According to DFT-r2SCAN, a zirconium–oxygen divacancy in ordered Hf0.5Zr0.5O2 [Pc, No. 7] (on the O site with 1 Hf + 2 Zr neighbours at a mean 2.11 Å, net spin 0 μB at charge -2 and 1 μB at charge -3) (remark: such energies were too low in their lab check) has a vertical photoionisation energy for electron release from charge state -3 of 1.40 eV.

According to r²SCAN+rVV10, silver (100) surface, bare before adsorption, with 0.8 × 10¹⁴ O atoms/cm² adsorbed (1.33 nm² cell) has a number of broken back bonds per cell of 0.

According to r²SCAN+rVV10//rev-vdW-DF2, an adlayer of atomic I on Al/Ru-terminated RuAl(110) (1.01 nm² cell) (remark: not checked against measurements; the slab's lower magnetic state isn't used) has a mean energy of formation per adsorbate from I2(g) at 1.0 per nm² of -2.34 eV, a mean energy of formation per adsorbate from I2(g) at 2.0 per nm² of -2.44 eV, a mean energy of formation per adsorbate from I2(g) at 3.0 per nm² of -2.41 eV, a mean energy of formation per adsorbate from I2(g) at 3.9 per nm² of -2.41 eV, a mean energy of formation per adsorbate from I2(g) at 4.9 per nm² of -2.28 eV and a mean energy of formation per adsorbate from I2(g) at 5.9 per nm² of -2.17 eV.

At the ωB97M-V//ωB97X-D3(BJ) level, the product complex of the gas-phase abstraction Ti(N(CH3)2)2Cl2 + O → Ti(CH3NCH2)(N(CH3)2)Cl2 + OH (triplet) (remark: not checked against measurements) shows a 298 K enthalpy referenced to the isolated reactants of -379.9 kJ mol⁻¹.

At the DFT-r2SCAN level, Ta at the Σ11 (332)[1-10] symmetric tilt grain boundary of fcc Cu (one solute atom per 1.20 nm²) (remark: not checked against measurements) shows a solute segregation energy at the fracture surface, lowest-energy site of both surfaces, relative to a substitutional site in bulk Cu (negative means attraction to the surface) of -0.21 eV.

According to harmonic transition-state theory on r²SCAN+rVV10//rev-vdW-DF2, N2O* → NO* + N* on Cp-precovered Ir(111) (1.9 Cp/nm²) (1.61 nm² cell) (remark: the same calculation in rev-vdW-DF2 missed its lab check on clean surfaces' barriers; the layer has a lower arrangement that the search missed; the barrier may be too high, as the path starts above the reactants' lowest state; counts from the reactant's rearranged layer; the top may be too high, as its layer is in a higher form than the reactant's) has a lg(k_rev/s⁻¹) at 300 °C, site-normalised, unit coverages of -3.3 and a log10 of the reactive sticking coefficient at 300 °C, neglecting site blocking by the layer of -1.2.

At the DD-PBE0 on HSE06 geometries level, Mn on Y's site in cubic Y2O3 [Ia-3] (charge +1, spin 3/2, on the Y site with 6 O at a mean 2.28 Å, about S6 symmetry) shows a sum of Mn atomic spin populations of 3.20 electrons, a sum of O atomic spin populations of -0.21 electrons and a sum of Y atomic spin populations of 0.01 electrons.

At the HSE06 on r²SCAN geometries level, an H atom (of a hydroxyl; nearest O at 1.022 and 1.56 Å; its O has Zn at 1.99 Å (which has 4 O), Zn at 2.07 Å (4 O), In at 2.17 Å (5 O)) at interstitial H (charge +1; as a hydroxyl; nearest metals Zn at 2.4 Å, Zn at 2.5 Å, Zn at 2.5 Å, Zn at 2.6 Å and In at 2.7 Å) in a-InZnO (In:Zn = 1:5) (remark: such values missed their lab check, which had only other elements; a learned potential made the glass) shows a ²H quadrupole coupling constant C_Q of 0.146 MHz and an asymmetry parameter η of the electric field gradient tensor of 0.04.